Simulation summary

DD-r²SCANH with spin-orbit coupling gives Sr₁₀Ca₂Ga₄Al₁₀O₃₂Te (space group I4̄) a calculated band gap of 3.4 eV.
r2SCAN meta-GGA predicts that Ti9In4C6 (space group P63/mmc) has a volume of 14 Å³ per atom.
r²SCAN+rVV10 predicts that Tl₃NbS₄ (space group Pnma) has a volume of 29 Å³ per atom.
r2SCAN meta-GGA gives Ca5La5Ge6 (space group Amm2) a largest atomic moment of 0.06 μB, a magnetisation of 0.03 T and a size of the spin polarisation at Fermi level of 87 %.
r2SCAN meta-GGA predicts that Zn₅InTe₆ (space group R3m) has a density of 5.73 g/cm³, an energy above competing phases of 32 meV/atom, a cohesive energy of 2.47 eV/atom and a states at Fermi level of 0.07 per eV per atom.
HSE06 hybrid DFT gives SrAu₂TiO₄ (space group C2/c) a volume of 15 Å³ per atom.
r2SCAN meta-GGA gives Sc₂(CO₃)₃ (space group R32) a volume of 12 Å³ per atom.
r2SCAN meta-GGA predicts that γ-Sr₃WO₆ has a volume of 14 Å³ per atom.
r2SCAN meta-GGA gives the MgPt₉Au₄ (010) surface (space group Cmmm) a work function of 5.2 eV.
r2SCAN meta-GGA gives a hydrogen interstitial in La₄Ru₁₂Rh₃SbAs₄₈ (space group R3̄) a binding energy of one added H atom of -1.11 eV, a volume that one added H atom takes up of 5.1 Å³ and a change of the cell's net moment with one H atom added of 0.00 μB.
r²SCAN+rVV10 predicts that a neutral bismuth vacancy in Bi₂MnSe₄ (space group C2/m) (Bi-rich) has a defect formation energy of 2.4 eV.
r2SCAN meta-GGA predicts that Lu₂Mg₇Sn (space group P4/mmm) has a net moment of 0.0 μB per atom.